crystal  case  functional  remark  result
Te substituting for Hf at the 180° domain wall on (010) in ferroelectric orthorhombic (Pca2_1) Hf0.5Zr0.5O2  with the tetragonal pattern reversed and the polar layers in register, which is locally Pbca, cations ordered in planes that alternate along c, charge 0, defect at (0, 0, 0) of the non-polar parent's cell, one defect per 53 Å² of wall, wall moving with oxygen crossing the cation plane  HSE06 on r2SCAN+rVV10 geometries  not checked against measurements  energy barrier for the domain wall to step through the defect in the easier direction 0.888 eV; Eb (wall step through the defect, harder direction) 1.035 eV; overall barrier to wall passage through the defect, lower-barrier direction 0.998 eV; highest overall energy barrier for domain-wall motion past the defect in the harder direction 1.035 eV; pristine-wall migration barrier for the same area of wall 0.849 eV
fifth transition state in the aqueous cleavage of the Ge-O bond of GeF3-OGe(OH)3 (a cluster model of GeO2) by H2O2 (keeping its O-O bond)  3 further explicit waters, etchant at 1 mol/L, associative path; at this point: H transfer  B3LYP-D4/C-PCM  -  germanium–oxygen separation along the bond to the leaving group 2.004 angstrom; imaginary frequency magnitude 480 cm^-1
reaction Mo(CH2CHCH2)Cp(CO)2* → Mo(cyclo[CCHCHCHCH])(CH2CHCH2)(CO)2* + H* on Mo(111)  -  rev-vdW-DF2  -  carbon-hydrogen distance in the activated complex (bond being broken) 1.50 angstrom; rigid-slab imaginary frequency at the first-order saddle point, given as a positive number 992 cm^-1; net charge on the adsorbate at the saddle point (Bader partitioning) -2.61 e; ZPVE correction to the forward barrier height -0.19 eV
reaction Mo((CH3)3CN)2(N(CH3)2)N* → Mo((CH3)3CN)2(N(CH3)2)* + N* on Mo/N-terminated β-Mo2N(001)  -  rev-vdW-DF2  -  molybdenum-nitrogen distance in the activated complex (bond being broken) 3.30 angstrom; rigid-slab imaginary frequency at the first-order saddle point, given as a positive number 156 cm^-1; net charge on the adsorbate at the saddle point (Bader partitioning) -1.82 e; ZPVE correction to the forward barrier height 0.01 eV
a single Cu adatom on Rh(100)  -  transition-state theory on PBEsol with r2SCAN+rVV10's prefactor  the same calculation in r2SCAN+rVV10 missed its lab check on barriers  hop frequency per pathway in the easiest direction at 25 °C 13 s⁻¹; hop frequency per pathway in the easiest direction at 100 °C 2600 s⁻¹; hop frequency per pathway in the easiest direction at 250 °C 1.1e+06 s⁻¹; hop frequency per pathway in the easiest direction at 400 °C 3e+07 s⁻¹
Si  C_i-Sb_Si, charge -1, Cs symmetry, local vibrational mode: the 3rd highest of 3, mostly of atoms other than the defect's C  RPBE at r2SCAN's lattice  -  harmonic vibrational frequency (64-site supercell, single k-point) 531 cm^-1
a-InGaZnO (In:Ga:Zn = 4:2:3)  Zn atom (bonded to 4 O at 1.91 to 2.06 Å), defect-free, quenched sample 2  LAK on r2SCAN geometries  such values missed their lab check; a learned potential made the glass  C_Q (e²qQ/h) of ⁶⁷Zn 25.6 MHz
oxidative addition IrH(CO)3(g) + HCl(g) → IrH2Cl(CO)3(g)  -  r2SCAN-D4//ωB97X-D3(BJ)  the same calculation in ωB97M-V missed its lab check on transition metals' reaction enthalpies  heat of reaction ΔH at 298 K -83.7 kJ mol⁻¹
layered hexagonal (held flat) GaN with Sc on 16.7% of the cation sites  clamped to the wurtzite phase's (0001) plane at +1% biaxial strain, one quasi-random Ga40Sc8N48 cell  GGA-PBEsol  not checked against measurements  a-axis length 3.270 angstrom; c-axis length 4.856 angstrom
bare W(110)  reaction MoO2Cl2 → MoO2Cl* + Cl* at a full inhibitor layer of acetic acid (bound by AcOH → C2H3O2* + ½ H2; 7.4 per nm²), 1.48 nm² cell  rev-vdW-DF2//r2SCAN+rVV10  not checked against measurements; the inhibitors move aside, over an unknown barrier  ΔE_rxn (separated reactants → adsorbed products) 0.63 eV
Si4O5N2 layer on the (001) surface of silicon  O atom (bonded to 2 Si at 1.61 to 1.63 Å with an angle of 126°; 3.3 Å from the defect's centre; 5.4 Å into the amorphous Si4O5N2 from the interface) at a Si dangling bond (backed by two N and one O) with added F (charge 0; 2.4 Å into the amorphous Si4O5N2 from the interface) in a stack  HSE06 ΔSCF  atoms' shifts narrowly missed their lab check; one small model of the interface  O 1s core-electron binding energy shift (ΔCEBE), zeroed at the interior average of the amorphous Si4O5N2 film without the defect -0.18 eV
zinc-blende BN  Ti_B defect, charge +1  r²SCAN  such values missed their lab check  initial-state N 1s core-level shift (CLS) in binding energy vs. pristine bulk, mean over 4 atoms 1.8 Å from the defect centre 0.53 eV; N 1s binding energy shift relative to defect-free bulk in the initial-state approximation (single atom 3.0 Å from the defect centre) 0.76 eV